DFT results

When BaFeS2O8 [C2/m] is calculated with PBEsol+U+V, the d-orbital contribution to the valence band maximum from PBEsol+U+V is 9 %, the mean U_LR is 8.13 eV and the metal–ligand Hubbard ⟨V⟩ (LR) is 1.33 eV. We ran r2SCAN+U on Fe2Na2F7 [Imma] and found that its net magnetic moment μ is 0.1 μ_B/atom. As measured, Fe2Na2F7 (weberite-derived) has a saturation moment per atom of 0.0682 μB. We ran PBE0 on NaPF6 [F-43m] and found that its formation energy per atom is -2.9 eV atom⁻¹. When GaZnSbTe [Cm] is calculated with hybrid DFT (HSE06), the theoretical band gap is 1.4 eV.